Calculated properties

Task: estimate the SevenNet-0 (machine-learned potential) result for tetragonal Mg2KAlTe4 in I-42m, #121 (remark: doubtful: it relaxed to a cell whose proportions differ from the given one's by over 8%).
Answer: elastic constant C44 8.19 GPa, Poisson's ratio (Hill average) 0.412, longitudinal speed of sound in a polycrystal 3.042 km/s, transverse speed of sound in a polycrystal 1.177 km/s and elastic Debye temperature 120.2 K

Q: What does HSE06 give for NpCuTe2 in P21/c?
A: The net magnetic moment is 1.00 μB/atom.